Simulation summary

TASK gives an O vacancy near the interface of SiO$_{2}$ on Si$_{3}$N$_{4}$ (d = 5.2 Å from interface 2 into a-SiO$_{2}$, local coordination 2 × Si) (remark: one site in one model; shallow levels aren't counted) an only stable charge state within the gap of amorphous Si$_{3}$N$_{4}$ of 0.00 e.